| Compound | Symmetry | Case | Functional | Remark | Result |
|---|---|---|---|---|---|
| FeTi2(101) surface | I4/mmm, #139 | 8.4 Å film | GGA-PBEsol | - | density of states within about 0.2 eV of the Fermi level 0.926 states/eV per atom |
| SiTiZr(001) surface | I4/mmm, #139 | 22.0 Å film | r²SCAN | - | density of states within about 0.2 eV of the Fermi level 1.007 states/eV per atom |
| BaPRu(101) surface | P4/nmm, #129 | 3.7 Å film | r2SCAN+SOC | - | density of states within about 0.2 eV of the Fermi level 1.031 states/eV per atom |
| HfTe(11-20) surface | P-6m2, #187 | 5.5 Å film | r²SCAN | - | density of states within about 0.2 eV of the Fermi level 0.688 states/eV per atom |
| Ge2Ir2La | P4/nmm, #129 | - | r2SCAN-L | - | density of states within about 0.2 eV of the Fermi level 0.558 states/eV per atom |
| BiInRh(110) surface | F-43m, #216 | 6.8 Å film | HSE | - | density of states within about 0.2 eV of the Fermi level 0.523 states/eV per atom |
| Mo2Ti3Zn(101) surface | P4/mmm, #123 | 9.0 Å film | AM05 | doubtful: the average over energy may be far from the value at the Fermi level itself, and can even change the other way | density of states within about 0.2 eV of the Fermi level 1.114 states/eV per atom |
| Sr2Ca4La | P3m1 | (11-20) surface, 7.8 Å film | r²SCAN | - | density of states within about 0.2 eV of the Fermi level 1.429 states/eV per atom |
| Cu5Rh(10-10) surface | R32, #155 | 3.8 Å film | r²SCAN | - | density of states within about 0.2 eV of the Fermi level 0.635 states/eV per atom |
| Co2Ir2Ru | - | (0001)-oriented slab, about 10 Å thick (on the ordered crystal's own axes) | PBEsol+SOC | - | density of states within about 0.2 eV of the Fermi level 1.487 states/eV per atom; largest spin moment on one atom 1.195 μB; largest orbital moment on one atom, in size 0.067 μB |
| Mn3Fe | P63/mmc | (10-10) surface, 12.7 Å film | GGA-PBEsol | doubtful | density of states within about 0.2 eV of the Fermi level 1.272 states/eV per atom; spin polarisation near the Fermi level -2.51 %; largest spin moment on one atom 1.966 μB |
| Al2GaHf3PdRh2 | Amm2, #38 | - | r2SCAN+D3(BJ)-ATM+SOC | - | density of states within about 0.2 eV of the Fermi level 0.421 states/eV per atom |
| In4SbTe3(100) surface | I4/mmm, #139 | 6.1 Å film | GGA-PBEsol | - | density of states within about 0.2 eV of the Fermi level 0.283 states/eV per atom |
| TaCo8 | I4/mmm | (110) surface, 10.6 Å film | HSEsol | - | density of states within about 0.2 eV of the Fermi level 0.347 states/eV per atom; spin polarisation near the Fermi level -3.78 %; largest spin moment on one atom 1.906 μB |
| AgMgSr6(100) surface | I4/mmm, #139 | 14.3 Å film | BLYP | - | density of states within about 0.2 eV of the Fermi level 0.910 states/eV per atom |
| Y2Hf2Ir3 | R-3m | - | HISS | - | density of states within about 0.2 eV of the Fermi level 0.254 states/eV per atom |